First-principles data

1. the reaction MoO2(CH3)Cl* → MoO2Cl* + CH3* on Mo(111): rev-vdW-DF2 (remark: this method puts whole depositions too far uphill) reaction energy with each species adsorbed separately -0.33 eV
2. surface reaction CH3OH(ads) + O(ads) → CH3O(ads) + OH(ads) on Ru(10-11): RPBE//rev-vdW-DF2 (remark: not checked against measurements) reaction energy with each species adsorbed separately -0.09 eV
3. amorphous SiO2 with 4.1 OH per nm², reaction [C4H9O3P]H* + Mo(NtBu)2(NMe2)2 → [C4H9O3P]Mo(NtBu)2(NMe2)* + HNMe2 (Mo(NtBu)2(NMe2)2 = bis(tert-butylimido)bis(dimethylamido)molybdenum) at a full inhibitor layer of butylphosphonic acid (bound by BuPO3H2 + OH* → PC4H10O3* + H2O; 3.4 per nm²), less one molecule per cell,, 1.45 nm² cell: HSE06-D3(BJ)//r2SCAN+rVV10 (remark: not checked against measurements; a chelated product may be lower; one patch of a glass that a learned potential made; the slab has a lower form) reaction energy with the products still adsorbed, referenced to the separated reactants -1.82 eV, reaction energy to the fully separated products, referenced to the separated reactants -0.63 eV